First-principles data

harmonic transition-state theory on optB88-vdW//rev-vdW-DF2 predicts that isomerization of the cyclic adsorbate cyclo[C(C)CCCHCHCH]* to ring-opened CCCHCHCHCC* on Ru(10-15) (remark: the same calculation in rev-vdW-DF2 missed its lab check on barriers) has a log10 of the forward rate constant in s⁻¹ (200 °C) of 3.9, a log10 of the forward rate constant in s⁻¹ (300 °C) of 5.6, a log10 of the forward rate constant in s⁻¹ (400 °C) of 6.8 and a log10 of the backward rate constant in s⁻¹ (300 °C) of 4.5.

harmonic transition-state theory on rev-vdW-DF2 gives the elementary step BNB* + * → BN* + B* on Mo(110) (remark: this method missed its lab check on barriers) a log10 of the forward rate constant in s⁻¹ (200 °C) of 0.9, a log10 of the forward rate constant in s⁻¹ (300 °C) of 3.0, a log10 of the forward rate constant in s⁻¹ (400 °C) of 4.4 and a log10 of the backward rate constant in s⁻¹ (300 °C, per site at unit coverages) of 3.9.

harmonic transition-state theory on r2SCAN+rVV10//rev-vdW-DF2 gives splitting of CH2CCCHCHCHCO* into co-products CH2CCCHCHCH* and CO* on the (211) face of rhodium (remark: the same calculation in rev-vdW-DF2 missed its lab check on barriers; the slab's lower magnetic state isn't used) a log10 of the forward rate constant in s⁻¹ (200 °C) of 8.3, a log10 of the forward rate constant in s⁻¹ (300 °C) of 9.2, a log10 of the forward rate constant in s⁻¹ (400 °C) of 9.9 and a log10 of the backward rate constant in s⁻¹ (300 °C, per site at unit coverages) of 0.4.

harmonic transition-state theory on optB88-vdW//rev-vdW-DF2 predicts that the reaction AlH3(N(CH3)3)* → AlH3* + N(CH3)3* on Al/Ni-terminated NiAl(110) precovered with 3.2 CH2CHCH2 per nm² (surface cell area 0.94 nm²) (remark: the same calculation in rev-vdW-DF2 missed its lab check on clean surfaces' barriers; only an estimate, as no saddle converged; may be too fast, as any rise to the separated fragments isn't counted) has a log10 of the forward rate constant in s⁻¹ (200 °C) of 9.3, a log10 of the forward rate constant in s⁻¹ (300 °C) of 10.1, a log10 of the forward rate constant in s⁻¹ (400 °C) of 10.6 and a log10 of the reaction probability per collision from the gas (300 °C, if the layer doesn't block it) of 0.0.